[r²SCAN] rhombohedral NiVLa₂O₆ (R-3) (remark: not the ground state; without LO-TO splitting): highest Γ-point phonon frequency = 708 cm-1
[PBEsol] monoclinic HfPbK₂Te₄ (P2/m), P = 0.5 GPa (remark: without LO-TO splitting): highest Γ-point phonon frequency = 154 cm-1
[HSE06] Cd2Pb2S3Te (R3m): calculated lowest direct bandgap = 1.521 eV
[PBEsol] monoclinic ZnNa₂GeSeS₃ (Cm) (remark: doubtful): static dielectric constant κ = 9.6